Calculated properties

crystal, space group, system, functional, H adsorption energy at an anion site [eV]
(010) γ-WFe2O6 surface, -, -, r2SCAN+U, -0.98
Fe2GeO4, Fd-3m, "(001) surface, on: anion, u: Fe 4", r2SCAN+U with 4 eV on Fe, -1.66
(010) V2NaO4 surface, "Pmmn, no. 59", -, r2SCAN+U, -0.06
(01-12) alpha-iron sesquioxide surface, "R-3c, no. 167", -, r2SCAN+U, -0.77
YVO3, Pnma, (121) surface, r2SCAN+U, -0.21
(213) V5Li3O10 surface, "P-1, no. 2", -, r2SCAN+U, -0.27
LuTiO3, Pnma, (100) surface, r2SCAN+U, 0.56
(20-1) Mo2Ba3O8 surface, "C2, no. 5", -, r2SCAN+U, -0.16
(010) mullite-type Ga4Bi2O9 surface, -, -, DFT-r2SCAN, 0.51
Mo2O3, R-3c, "(0001) surface, on: anion, u: Mo 0", r2SCAN+U with 0 eV on Mo, 0.92
(101) tetragonal strontium nickel tungstate surface, -, on: anion, r2SCAN+U, -0.46
Gd2W3O12, Pbcn, (100) surface, DFT-r2SCAN, 1.24